Computed values

crystal  symmetry  case  functional  result  measured
HLiSeZn  R-3m  -  HSE06  volume per atom 16.3 Å³/atom  -
RuCo5  P-62m  -  r²SCAN  DOS near EF (about ±0.2 eV) 0.920 states/eV per atom; spin polarisation near the Fermi level -49.54 %; VRH shear modulus G 70.56 GPa; E_VRH 190.9 GPa; c11 326.2 GPa; c12 234.2 GPa  -
ordered In0.875Ga0.125Te0.375Se0.625  P3m1  pressurized to 3 GPa  LDA  calculated Eg 0.00 eV  -
AgCo2Cu  I-4m2  -  r²SCAN  DOS near EF (about ±0.4 eV) 0.608 states/eV per atom; spin polarisation near the Fermi level -52.09 %; maximum site-projected spin moment 1.926 μB; energy per atom referenced to the P4mm atomic arrangement 13.61 meV per atom  -
beta-tridymite O2Si  P6_3/mmc  -  PBEsol+D3  electron effective mass 2.38 m₀  O2Si (amorphous): electron mass 0.5 m_e (film, tunnelling effective mass, thermally grown thin oxide, Fowler-Nordheim tunnelling)
Al8Ga4La2NiPt  I4/mmm  -  PBEsol  ΔHf -0.64 eV per atom  -
MgIrAgIn  F-43m  -  PBEsol  volume per atom 16.8 Å³/atom  -
Ca2O8Si3  C2/m  +1% biaxial strain parallel to (001)  PBEsol  threshold energy for strong absorption (10 per micrometer) 6.151 eV; power reflection coefficient at 589 nm 9.151 %; refractive index at a wavelength of 589 nm 1.867; imaginary part of the refractive index at 589 nm 0.000; refractive index at a wavelength of 193 nm 2.220; imaginary part of the refractive index at 193 nm 0.185  -
AsNOTh2  P1  -  MACE-MPA-0+D3(BJ) (machine-learned potential)  VRH shear modulus G 66.59 GPa; E_VRH 169.3 GPa; highest Γ-point phonon frequency of the simulation cell 483.4 cm-1; energy per atom referenced to the P3m1 atomic arrangement 0.550 meV per atom; Poisson's ratio (Voigt–Reuss–Hill average) 0.272; polycrystalline P-wave velocity 4.673 km s⁻¹  -
Fe3Pb4  C2/m  on the lattice of Fe3Sn4  PBEsol+DMFT  calculated Eg 0.00 eV  -
Al5CoNbTi3  P4mm  under uniaxial strain of -1% in the [001] direction  r²SCAN  unit cell dimension a 2.820 angstrom; length of lattice vector c 19.02 angstrom; ρ 4.726 g/cm³; mean nearest-neighbour distance 2.703 angstrom; shortest bond length from Co to its first coordination sphere 2.437 angstrom; longest Co–X distance (X = first-shell neighbor) 2.441 angstrom  -
4Hb-Se2Ta  P6_3/mmc  under uniaxial strain of -0.8% in the [11-20] direction  MS0  DOS near EF (about ±0.4 eV) 0.529 states/eV per atom  -